Compound	Case	Theory	Remark	C 1s binding energy (referenced to the vacuum level of the adsorbate-free surface, calibrated to one measured line) [eV]
α-quartz SiO2(10-10) with 7.6 vicinal OH/nm²	C atom (bonded to 3 H and Ga; one of 3 alike) of intact adsorbed GaMe3, adsorbed at an areal density of 0.76/nm²	r²SCAN ΔSCF on r²SCAN+rVV10 geometries	its lab check passed, but had no case like this	288.96
hydroxylated α-Al2O3(0001), with 15.3 bridging OH per nm²	C atom (in C10H24N3W; bonded to 3 H and N; one of 2 alike) of the adsorbed product of the step O-H* + W(NtBu)2(NMe2)2 → O-W(NtBu)2(NMe2)* + HNMe2, coverage 0.73 per nm²	r²SCAN ΔSCF on r²SCAN+rVV10 geometries	its lab check passed, but had no case like this; the product may have lower forms	289.47
beta-Si3N4 (0001) (clean surface)	C atom (in C5H5Mg; bonded to H, 2 C and Mg; one of 2 alike) of reacted MgCp2 (split into C5H5Mg (on N and Si) and C5H5 (on Si)), adsorbed at an areal density of 0.67/nm²	PBEsol ΔSCF on r²SCAN+rVV10 geometries	its lab check passed, but had no case like this; the surface is metastable, as it has a lower form; other products may be lower	290.28